Computed values

When WO2Cl in C2/m is calculated with r2SCAN, the net magnetization is 0.00 Bohr magnetons per atom.